| compound | case | functional | remark | result |
|---|---|---|---|---|
| amorphous SiO2 with 4.1 OH per nm² | reaction O-[C3H9Si]* + Zr(NMe2)4 → O-Zr(NMe2)3* + [C3H9Si]NMe2 (Zr(NMe2)4 = tetrakis(dimethylamido)zirconium) at a full inhibitor layer of (dimethylamino)trimethylsilane (bound by SiMe3(NMe2) + H* → SiC3H9* + C2H7N; 2.8 per nm²), less one molecule per cell,, 1.45 nm² cell | rev-vdW-DF2//r2SCAN+rVV10 | not checked against measurements; one patch of a glass that a learned potential made; the slab has a lower form | transition-state energy (relative to the separated reactants) 1.71 eV; activation barrier (from the adsorbed state) 2.39 eV; reaction energy (from the separated reactants to the adsorbed products) 0.42 eV; reaction energy (from the separated reactants to the separated products) -0.47 eV |
| bare W(110) surface | reaction Mo(PhEt)2 → C16H19Mo* + H* (by C-H scission; Mo(PhEt)2 = bis(ethylbenzene)molybdenum) at a full inhibitor layer of trimethoxy(propyl)silane (bound by Si(nPr)(OMe)3 → SiC5H13O2* + CH2O* + ½ H2; 2.0 per nm²), less one molecule per cell,, surface cell area 1.48 nm² | r2SCAN+rVV10 | not checked against measurements; from a constrained structure, not a true saddle; the reference layer relaxed to a lower form | transition-state energy (relative to the separated reactants) -1.75 eV; activation barrier (from the adsorbed state) 0.01 eV; shift of the transition-state energy by the inhibitor (inhibited less uninhibited surface, each at its best site) 2.15 eV |
| bare Ru(0001) surface | reaction Hf(NEtMe)4 → C12H31HfN4* + H* (by C-H scission; Hf(NEtMe)4 = tetrakis(ethylmethylamido)hafnium) at a full inhibitor layer of bis(dimethylamino)dimethylsilane (bound by SiMe2(NMe2)2 → SiC6H17N2* + ½ H2; 1.9 per nm²), less one molecule per cell,, surface cell area 1.57 nm² | rev-vdW-DF2//r2SCAN+rVV10 | not checked against measurements | transition-state energy (relative to the separated reactants) -0.32 eV; activation barrier (from the adsorbed state) 0.86 eV; shift of the transition-state energy by the inhibitor (inhibited less uninhibited surface, each at its best site) 2.39 eV; reaction energy (from the separated reactants to the adsorbed products) -1.07 eV |
| a-Al2O3 (7.2 OH/nm²) | reaction Mo(MeCp)(CO)2(NO) → Mo(MeCp)(CO)(NO)* + CO (Mo(MeCp)(CO)2(NO) = dicarbonyl(methylcyclopentadienyl)(nitrosyl)molybdenum) at a full inhibitor layer of bis(dimethylamino)dimethylsilane (bound by SiMe2(NMe2)2 + H* → SiC4H12N* + C2H7N; 1.8 per nm²), less one molecule per cell,, surface cell area 1.11 nm² | rev-vdW-DF2//r2SCAN+rVV10 | not checked against measurements; an unconfirmed saddle; one patch of a glass that a learned potential made; the slab has a lower form | transition-state energy (relative to the separated reactants) 0.51 eV; activation barrier (from the adsorbed state) 1.39 eV; shift of the transition-state energy by the inhibitor (inhibited less uninhibited surface, each at its best site) 0.17 eV |
| amorphous Si3N4 with 4.3×10¹⁴ cm⁻² NH2 and 4.3×10¹⁴ cm⁻² NH | reaction [C2H3O2]* + WF6 → F* + [C2H3O2]WF5 at a full inhibitor layer of acetic acid (bound by AcOH + NH2* → C2H3O2* + NH3; 4.3 per nm²), surface cell area 1.16 nm² | HSE06-D3(BJ)//r2SCAN+rVV10 | not checked against measurements; a higher saddle may lie on the way; from a constrained structure, not a true saddle; its edge-sharing tetrahedra may be unusually reactive; one patch of a glass that a learned potential made; the slab has a lower form | transition-state energy (relative to the separated reactants) 1.02 eV; activation barrier (from the adsorbed state) 1.53 eV |
| a-HfO2 (6.7 OH/nm²) | reaction [C6H5S]* + HfCp(NMe2)3 → NMe2* + [C6H5S]Hf(C5H5)(NMe2)2 (HfCp(NMe2)3 = (cyclopentadienyl)tris(dimethylamido)hafnium) at a full inhibitor layer of benzenethiol (bound by PhSH + OH* → C6H5S* + H2O; 4.2 per nm²), surface cell area 1.19 nm² | optB88-vdW//r2SCAN+rVV10 | not checked against measurements; a higher saddle may lie on the way; from a constrained structure, not a true saddle; one patch of a glass that a learned potential made | transition-state energy (relative to the separated reactants) 2.49 eV; activation barrier (from the adsorbed state) 3.54 eV |